| compound | symmetry | functional | intraband plasma frequency [eV] | RMS Fermi velocity [×10⁵ m/s] | product of resistivity and mean free path [×10⁻¹⁶ Ω m²] | lowest plasma frequency ωp [eV] | Drude plasma energy (maximum over directions) [eV] | product of resistivity and electron mean free path along the most favourable axis [×10⁻¹⁶ Ω m²] |
|---|---|---|---|---|---|---|---|---|
| hexagonal CuGa | P6/mmm | DFT-r2SCAN | 6.73 | 9.16 | 10.4 | 6.32 | 7.48 | 9.07 |